compound	functional	remark	result
TaN(10$\bar{1}$0) [P$\bar{6}$2m]/Bi$_2$Te$_3$(0001) junction	r2SCAN+rVV10	this method failed a lab check: work of separation	ideal work of separation 1.50 J/m2
YPt$_2$/AlGaAs$_2$(110) interface	r2SCAN with HSE06 band edges	this method failed its lab check	Schottky barrier to the conduction band 0.91 eV; Schottky barrier to the valence band 0.83 eV